Task: estimate the r²SCAN result for CaPtAg (Imma) (remark: metallic, and in good metals electrons carry most of the heat).
Answer: K/μ 2.50, P-wave velocity VP 4.04 km s⁻¹, shear wave velocity 2.07 km s⁻¹, average acoustic velocity 2.31 km s⁻¹, characteristic Debye temperature Θ 254 K and amorphous limit of the lattice thermal conductivity 0.62 W/(m·K)

Task: estimate the r²SCAN result for monoclinic CaLa8Ir4 (#12) (remark: metallic, and in good metals electrons carry most of the heat).
Answer: K/μ 2.55, P-wave velocity VP 2.75 km s⁻¹, shear wave velocity 1.40 km s⁻¹, average acoustic velocity 1.56 km s⁻¹, characteristic Debye temperature Θ 142 K and amorphous limit of the lattice thermal conductivity 0.29 W/(m·K)

Task: estimate the r²SCAN result for monoclinic Ba2AuAl2 (#15) (remark: metallic, and in good metals electrons carry most of the heat).
Answer: K/μ 2.36, P-wave velocity VP 2.96 km s⁻¹, shear wave velocity 1.54 km s⁻¹, average acoustic velocity 1.72 km s⁻¹, characteristic Debye temperature Θ 163 K and amorphous limit of the lattice thermal conductivity 0.34 W/(m·K)

Task: estimate the r²SCAN result for rhombohedral SrLa2ZrO6 (#146).
Answer: K/μ 2.28, P-wave velocity VP 5.52 km s⁻¹, shear wave velocity 2.90 km s⁻¹, average acoustic velocity 3.25 km s⁻¹, characteristic Debye temperature Θ 383 K and amorphous limit of the lattice thermal conductivity 0.99 W/(m·K)

Task: estimate the r²SCAN result for orthorhombic cesium iodate (CsIO3) (#31).
Answer: K/μ 1.58, P-wave velocity VP 2.93 km s⁻¹, shear wave velocity 1.71 km s⁻¹, average acoustic velocity 1.90 km s⁻¹, characteristic Debye temperature Θ 206 K and amorphous limit of the lattice thermal conductivity 0.47 W/(m·K)

Task: estimate the r2SCAN+rVV10 result for monoclinic La3SnO (#12) (remark: metallic, and in good metals electrons carry most of the heat).
Answer: K/μ 1.98, P-wave velocity VP 3.47 km s⁻¹, shear wave velocity 1.91 km s⁻¹, average acoustic velocity 2.12 km s⁻¹, characteristic Debye temperature Θ 209 K and amorphous limit of the lattice thermal conductivity 0.44 W/(m·K)

Q: What does r²SCAN give for tetragonal YSc2AlC (#123) (remark: metallic, and in good metals electrons carry most of the heat)?
A: The K/μ is 1.20, the P-wave velocity VP is 7.50 km s⁻¹, the shear wave velocity is 4.71 km s⁻¹, the average acoustic velocity is 5.19 km s⁻¹, the characteristic Debye temperature Θ is 569 K and the amorphous limit of the lattice thermal conductivity is 1.3 W/(m·K).

Task: estimate the r²SCAN result for rhombohedral Ba2NF (#166).
Answer: K/μ 2.08, P-wave velocity VP 3.92 km s⁻¹, shear wave velocity 2.12 km s⁻¹, average acoustic velocity 2.37 km s⁻¹, characteristic Debye temperature Θ 248 K and amorphous limit of the lattice thermal conductivity 0.56 W/(m·K)

Task: estimate the r2SCAN+U result for perovskite calcium manganite (#62).
Answer: K/μ 1.70, P-wave velocity VP 8.67 km s⁻¹, shear wave velocity 4.98 km s⁻¹, average acoustic velocity 5.53 km s⁻¹, characteristic Debye temperature Θ 757 K and amorphous limit of the lattice thermal conductivity 2.2 W/(m·K)
Measurements on it find a Debye temperature of 490 K (orthorhombic distorted perovskite, ceramic, calorimetric, from T^3 term, 3-10 K, thermal-relaxation calorimetry).

Task: estimate the r²SCAN result for cubic Ti2FeCo (#225) (remark: metallic, and in good metals electrons carry most of the heat).
Answer: K/μ 1.70, P-wave velocity VP 6.38 km s⁻¹, shear wave velocity 3.66 km s⁻¹, average acoustic velocity 4.07 km s⁻¹, characteristic Debye temperature Θ 512 K and amorphous limit of the lattice thermal conductivity 1.4 W/(m·K)

Q: What does r²SCAN give for tetragonal HfTaC2 (#123) (remark: metallic, and in good metals electrons carry most of the heat)?
A: The K/μ is 1.32, the P-wave velocity VP is 6.58 km s⁻¹, the shear wave velocity is 4.04 km s⁻¹, the average acoustic velocity is 4.46 km s⁻¹, the characteristic Debye temperature Θ is 584 K and the amorphous limit of the lattice thermal conductivity is 1.6 W/(m·K).

Q: What does r²SCAN give for tetragonal TiV2PdN (#123) (remark: metallic, and in good metals electrons carry most of the heat)?
A: The K/μ is 1.77, the P-wave velocity VP is 7.06 km s⁻¹, the shear wave velocity is 4.01 km s⁻¹, the average acoustic velocity is 4.45 km s⁻¹, the characteristic Debye temperature Θ is 567 K and the amorphous limit of the lattice thermal conductivity is 1.5 W/(m·K).